Crystal  Space group  Functional  Result
Ba$_{2}$SrTi$_{3}$O$_{9}$ (barium strontium titanium oxide)  Cmm2  r²SCAN shifted to the HSE06 gap  RI (long-wavelength limit) 2.23; electronic part of the relative permittivity (ε$_{el}$) 4.96; refractive index at 589 nm 2.31; Δn (long-wavelength limit) 0.041; double refraction for 589 nm light 0.059; constringence 20
K$_{2}$BiSbS$_{4}$  P2/m  r²SCAN shifted to the HSE06 gap with spin–orbit coupling  RI (long-wavelength limit) 2.88; electronic part of the relative permittivity (ε$_{el}$) 8.32; refractive index at 589 nm 3.52; Δn (long-wavelength limit) 0.317; double refraction for 589 nm light 0.700; direct-transition absorption onset at α = 1 × 10⁴ cm⁻¹ 1.91 eV
Rb$_{2}$CaI$_{2}$Br$_{2}$  I4/mmm  r²SCAN+rVV10 shifted to the HSE06 gap  RI (long-wavelength limit) 1.75; electronic part of the relative permittivity (ε$_{el}$) 3.06; refractive index at 589 nm 1.79; Δn (long-wavelength limit) 0.023; double refraction for 589 nm light 0.027; constringence 28
C$_{12}$H$_{8}$Br$_{2}$N$_{4}$Ni  Pnnm  r²SCAN+rVV10 shifted to the HSE06 gap  RI (long-wavelength limit) 1.82; electronic part of the relative permittivity (ε$_{el}$) 3.33; refractive index at 589 nm 1.89; Δn (long-wavelength limit) 0.341; double refraction for 589 nm light 0.385; constringence 16
Pb$_{2}$NiPuO$_{8}$ (lead nickel plutonium oxide)  Cmmm  r²SCAN+U shifted to the HSE06 gap  RI (long-wavelength limit) 2.28; electronic part of the relative permittivity (ε$_{el}$) 5.20; refractive index at 589 nm 2.39; Δn (long-wavelength limit) 0.260; double refraction for 589 nm light 0.300; direct-transition absorption onset at α = 1 × 10⁴ cm⁻¹ 3.13 eV
CsAgAu$_{2}$Se$_{2}$ (cesium silver gold selenide)  C2/m  r²SCAN+rVV10 shifted to the HSE06 gap  RI (long-wavelength limit) 2.47; electronic part of the relative permittivity (ε$_{el}$) 6.08; refractive index at 589 nm 2.69; Δn (long-wavelength limit) 0.185; double refraction for 589 nm light 0.271; direct-transition absorption onset at α = 1 × 10⁴ cm⁻¹ 2.55 eV
SrBi$_{2}$SnS$_{6}$ (strontium bismuth tin sulfide)  R3  r²SCAN shifted to the HSE06 gap with spin–orbit coupling  RI (long-wavelength limit) 3.07; electronic part of the relative permittivity (ε$_{el}$) 9.41; refractive index at 589 nm 3.82; Δn (long-wavelength limit) 0.065; double refraction for 589 nm light 0.032; direct-transition absorption onset at α = 1 × 10⁴ cm⁻¹ 1.56 eV
Ba$_{2}$GdSbO$_{6}$  R-3  r²SCAN shifted to the HSE06 gap  RI (long-wavelength limit) 1.95; electronic part of the relative permittivity (ε$_{el}$) 3.80; refractive index at 589 nm 1.98; Δn (long-wavelength limit) 0.004; double refraction for 589 nm light 0.005; constringence 44
TlWSbO6  Ima2  r²SCAN shifted to the HSE06 gap  RI (long-wavelength limit) 2.09; electronic part of the relative permittivity (ε$_{el}$) 4.38; refractive index at 589 nm 2.16; Δn (long-wavelength limit) 0.015; double refraction for 589 nm light 0.021; constringence 22
Rb2NaCeF6  I4/m  r²SCAN+U shifted to the HSE06 gap  RI (long-wavelength limit) 1.45; electronic part of the relative permittivity (ε$_{el}$) 2.09; refractive index at 589 nm 1.45; Δn (long-wavelength limit) 0.002; double refraction for 589 nm light 0.002; constringence 84
C$_{26}$H$_{10}$F$_{2}$N$_{4}$S$_{2}$  P-1  r²SCAN+rVV10 shifted to the HSE06 gap  RI (long-wavelength limit) 2.42; electronic part of the relative permittivity (ε$_{el}$) 5.83; Δn (long-wavelength limit) 1.026; double refraction for 589 nm light 1.170; direct-transition absorption onset at α = 1 × 10⁴ cm⁻¹ 0.94 eV; calculated absorption onset relative to the band gap 0.05 eV
Ta$_{2}$Se$_{3}$S$_{6}$  P-1  r²SCAN+rVV10 shifted to the HSE06 gap  RI (long-wavelength limit) 3.06; electronic part of the relative permittivity (ε$_{el}$) 9.37; refractive index at 589 nm 3.79; Δn (long-wavelength limit) 0.529; double refraction for 589 nm light 1.176; direct-transition absorption onset at α = 1 × 10⁴ cm⁻¹ 1.46 eV
PbFCl-type CaIF  -  r²SCAN shifted to the HSE06 gap with spin–orbit coupling  RI (long-wavelength limit) 1.91; electronic part of the relative permittivity (ε$_{el}$) 3.63; refractive index at 589 nm 1.95; Δn (long-wavelength limit) 0.092; double refraction for 589 nm light 0.105; constringence 28
LiLa$_{2}$WO$_{6}$ (lithium lanthanum tungsten oxide)  P2$_{1}$/c  r²SCAN+U shifted to the HSE06 gap  RI (long-wavelength limit) 2.25; electronic part of the relative permittivity (ε$_{el}$) 5.05; refractive index at 589 nm 2.43; Δn (long-wavelength limit) 0.048; double refraction for 589 nm light 0.205; direct-transition absorption onset at α = 1 × 10⁴ cm⁻¹ 1.75 eV
KLaMgS3  Pnma  r²SCAN+rVV10 shifted to the HSE06 gap  RI (long-wavelength limit) 2.16; electronic part of the relative permittivity (ε$_{el}$) 4.67; refractive index at 589 nm 2.25; Δn (long-wavelength limit) 0.009; double refraction for 589 nm light 0.005; constringence 17
(N$_{2}$H$_{5}$)$_{4}$(P$_{4}$O$_{12}$)  P-1  r²SCAN+rVV10 shifted to the HSE06 gap  RI (long-wavelength limit) 1.54; electronic part of the relative permittivity (ε$_{el}$) 2.39; refractive index at 589 nm 1.55; Δn (long-wavelength limit) 0.024; double refraction for 589 nm light 0.025; constringence 81
Cs$_{3}$Ho$_{2}$YS$_{6}$ (cesium holmium yttrium sulfide)  C2/m  r²SCAN+rVV10 shifted to the HSE06 gap  RI (long-wavelength limit) 2.17; electronic part of the relative permittivity (ε$_{el}$) 4.72; refractive index at 589 nm 2.27; Δn (long-wavelength limit) 0.051; double refraction for 589 nm light 0.064; constringence 16
RbNa2Bi  Pmmn  r²SCAN+rVV10 shifted to the HSE06 gap  RI (long-wavelength limit) 3.03; electronic part of the relative permittivity (ε$_{el}$) 9.15; refractive index at 589 nm 3.48; Δn (long-wavelength limit) 0.236; double refraction for 589 nm light 0.416; direct-transition absorption onset at α = 1 × 10⁴ cm⁻¹ 0.57 eV
Ac$_{3}$CmZr$_{4}$O$_{14}$  R-3m  r²SCAN shifted to the HSE06 gap  RI (long-wavelength limit) 2.01; electronic part of the relative permittivity (ε$_{el}$) 4.05; refractive index at 589 nm 2.05; Δn (long-wavelength limit) 0.006; double refraction for 589 nm light 0.007; constringence 43
ScTi2O5  Cc  r²SCAN+U shifted to the HSE06 gap  RI (long-wavelength limit) 2.39; electronic part of the relative permittivity (ε$_{el}$) 5.69; refractive index at 589 nm 2.33; Δn (long-wavelength limit) 0.138; double refraction for 589 nm light 0.985; direct-transition absorption onset at α = 1 × 10⁴ cm⁻¹ 1.56 eV
Na$_{2}$CeCoF$_{8}$ (sodium cerium cobalt fluoride)  P2/m  r²SCAN+U shifted to the HSE06 gap  RI (long-wavelength limit) 1.61; electronic part of the relative permittivity (ε$_{el}$) 2.60; refractive index at 589 nm 1.75; Δn (long-wavelength limit) 0.137; double refraction for 589 nm light 0.423; direct-transition absorption onset at α = 1 × 10⁴ cm⁻¹ 2.03 eV
BaYAgSe$_{3}$ (barium yttrium silver selenide)  Cmcm  r²SCAN+rVV10 shifted to the HSE06 gap  RI (long-wavelength limit) 2.56; electronic part of the relative permittivity (ε$_{el}$) 6.55; refractive index at 589 nm 2.76; Δn (long-wavelength limit) 0.052; double refraction for 589 nm light 0.078; direct-transition absorption onset at α = 1 × 10⁴ cm⁻¹ 2.50 eV
C$_{14}$H$_{12}$CaN$_{2}$O$_{10}$  P-1  r²SCAN+rVV10 shifted to the HSE06 gap  RI (long-wavelength limit) 1.72; electronic part of the relative permittivity (ε$_{el}$) 2.95; refractive index at 589 nm 1.77; Δn (long-wavelength limit) 0.217; double refraction for 589 nm light 0.253; constringence 19
K3InW2O9  P-3m1  r²SCAN shifted to the HSE06 gap  RI (long-wavelength limit) 2.13; electronic part of the relative permittivity (ε$_{el}$) 4.53; refractive index at 589 nm 2.21; Δn (long-wavelength limit) 0.027; double refraction for 589 nm light 0.032; constringence 20